Computed values

optB88-vdW gives a neutral Zn vacancy in L12 NbZn3 (space group Pm-3m) (32-atom cell, Zn-rich) (remark: doubtful: it includes the strain energy of another functional's geometry) a defect formation enthalpy ΔH_f of 2.4 eV.

GGA-PBE predicts that ZrTa2C3 (space group Immm) (remark: doubtful: it includes the strain energy of another functional's geometry) has an energy relative to the composition-weighted average of TaC and ZrC in their Fm-3m forms of -25.35 meV atom⁻¹.

r²SCAN+rVV10 gives a 2D sheet of Si2CO2 (space group I-4m2) (3L) a theoretical E_gap of 3.2 eV.

GGA-PBE gives a neutral P vacancy (next to 4 Ga) in InGaPAs (space group Cm) (periodic cell with 36 atoms) a mean radial displacement of the defect's first coordination shell (positive outward) of -0.079 Å and a largest host-atom relaxation distance of 0.587 Å.